SnSi7 in Cm by PBEsol → average Sn-site bond length (4 nearest neighbors) 2.540 Å
Sn2LaTaO6 in C2/m by PBEsol → average Sn-site bond length (4 nearest neighbors) 2.327 Å
MgSnO3 in C2/m by PBE → average Sn-site bond length (4 nearest neighbors) 2.048 Å
ordered Ge2.5Sn0.5N4 in Pm by PBEsol → average Sn-site bond length (4 nearest neighbors) 1.991 Å